When an O atom (bonded to 2 In and 1 Ga at 1.86 to 2.15 Å) in amorphous indium gallium zinc oxide with an atomic ratio of In:Ga:Zn = 1:4:1 (defect-free, quenched sample 1) is calculated with LAK on r2SCAN geometries (remark: such values missed their lab check; a learned potential made the glass), the NQCC C_Q for ¹⁷O is 4.70 MHz. When an O atom (bonded to 2 In and 1 Ga; 3.69 Å from the defect) at an O vacancy holding two H (charge +2; as one H on metal and a hydroxyl; the missing O was bonded to 2 In and 1 Ga; nearest metals Ga at 1.8 Å, In at 2.4 Å, Zn at 2.9 Å, In at 3.0 Å and In at 3.7 Å) in amorphous InGaZnO4 (cooled at 270 K/ps) is calculated with LAK on r2SCAN geometries (remark: such values missed their lab check; a learned potential made the glass), the NQCC C_Q for ¹⁷O is 5.17 MHz. When an O atom (bonded to 1 In and 2 Zn; 2.62 Å from the defect) at interstitial H (charge -1; as a hydroxyl; nearest metals Zn at 2.2 Å, In at 2.4 Å, In at 2.6 Å, Ga at 2.7 Å and Zn at 3.2 Å) in amorphous In-Ga-Zn oxide (In:Ga:Zn = 4:1:1) is calculated with HSE06 on r2SCAN geometries (remark: such values missed their lab check; a learned potential made the glass; the structure isn't a minimum in HSE06; metals trap two of the electrons, and in HSE06 such forms are almost never as stable as charge +1; includes a lasting rearrangement of the glass), the NQCC C_Q for ¹⁷O is 4.89 MHz. We ran HSE06 on r2SCAN geometries on an O atom (bonded to 1 In, 1 Ga and 1 Zn; 1.89 Å from the defect) at interstitial H (charge +1; as a hydroxyl; nearest metals Ga at 2.4 Å, In at 2.7 Å, In at 2.8 Å, Ga at 2.9 Å and Zn at 3.0 Å) in amorphous indium gallium zinc oxide with an atomic ratio of In:Ga:Zn = 2:1:1 (remark: such values missed their lab check; a learned potential made the glass) and found that its NQCC C_Q for ¹⁷O is 3.06 MHz. We ran r²SCAN on an O atom (bonded to 2 In and 2 Ga; to 2 In and 1 Ga without the defect; 2.65 Å from the defect) at interstitial H (charge -1; as H on metal; nearest metals In at 1.9 Å, In at 2.3 Å, In at 2.7 Å, In at 3.2 Å and Ga at 3.4 Å) in amorphous In-Ga-O with In:Ga = 1:1 (remark: such values missed their lab check; a learned potential made the glass; usually not the lowest form at this charge) and found that its NQCC C_Q for ¹⁷O is -1.99 MHz and its asymmetry parameter of the nuclear quadrupole interaction is 0.62. When an O atom (bonded to 2 In and 2 Zn; 3.08 Å from the defect) at an O vacancy (charge 0; the missing O was bonded to 2 In and 1 Zn; nearest metals In at 1.7 Å, Zn at 1.7 Å, In at 1.8 Å, Zn at 3.4 Å and Zn at 3.5 Å) in amorphous In-Zn-O with In:Zn = 1:1 is calculated with HSE06 on r2SCAN geometries (remark: such values missed their lab check; a learned potential made the glass), the NQCC C_Q for ¹⁷O is -2.92 MHz. We ran r2SCAN with semicore states on an O atom (bonded to 2 In and 2 Zn at 1.95 to 2.31 Å) in amorphous indium gallium zinc oxide with an atomic ratio of In:Ga:Zn = 1:1:4 (defect-free, quenched sample 1) (remark: such values missed their lab check; a learned potential made the glass) and found that its NQCC C_Q for ¹⁷O is 2.59 MHz. We ran HSE06 on r2SCAN geometries on an O atom (bonded to 2 In and 1 Ga; 3.60 Å from the defect) at interstitial H (charge +1; as a hydroxyl; nearest metals Zn at 2.2 Å, In at 2.5 Å, In at 2.6 Å, In at 2.7 Å and In at 2.9 Å) in amorphous indium gallium zinc oxide with an atomic ratio of In:Ga:Zn = 10:1:1 (remark: such values missed their lab check; a learned potential made the glass) and found that its NQCC C_Q for ¹⁷O is 4.27 MHz. We ran r2SCAN with semicore states on an O atom (bonded to 1 In and 3 Zn at 1.94 to 2.22 Å) in amorphous In-Zn oxide (In:Zn = 1:2) (defect-free, quenched sample 2) (remark: such values missed their lab check; a learned potential made the glass) and found that its NQCC C_Q for ¹⁷O is 1.80 MHz. We ran r²SCAN on an O atom (bonded to 3 Ga; 2.79 Å from the defect) at interstitial H (charge -1; as H on metal; nearest metals Ga at 1.6 Å, Ga at 2.0 Å, Ga at 2.7 Å, Ga at 2.8 Å and Ga at 3.2 Å) in Ga2O3 in the amorphous phase (remark: such values missed their lab check; a learned potential made the glass; usually not the lowest form at this charge) and found that its NQCC C_Q for ¹⁷O is 7.05 MHz and its asymmetry parameter of the nuclear quadrupole interaction is 0.28. We ran r²SCAN on an O atom (bonded to 1 In, 1 Ga and 1 Zn; to 2 In, 1 Ga and 1 Zn without the defect; 3.43 Å from the defect) at an O vacancy holding one H (charge -1; as H on metal; the missing O was bonded to 3 In; nearest metals In at 1.5 Å, In at 2.2 Å, Ga at 2.5 Å, In at 2.7 Å and In at 3.5 Å) in amorphous indium gallium zinc oxide with an atomic ratio of In:Ga:Zn = 3:1:2 (remark: such values missed their lab check; a learned potential made the glass; it may ionize in a larger cell; metals trap two of the electrons, and in HSE06 such forms are almost never as stable as charge +1; includes a lasting rearrangement of the glass) and found that its NQCC C_Q for ¹⁷O is 5.35 MHz and its asymmetry parameter of the nuclear quadrupole interaction is 0.71. We ran HSE06 on r2SCAN geometries on an O atom (bonded to 1 In and 2 Ga; 3.60 Å from the defect) at an O vacancy (charge +2; the missing O was bonded to 2 In and 1 Ga; nearest metals In at 2.0 Å, In at 2.4 Å, Ga at 2.6 Å, Ga at 3.0 Å and Ga at 3.4 Å) in amorphous In-Ga-Zn oxide (In:Ga:Zn = 3:2:1) (remark: such values missed their lab check; a learned potential made the glass) and found that its NQCC C_Q for ¹⁷O is 6.21 MHz.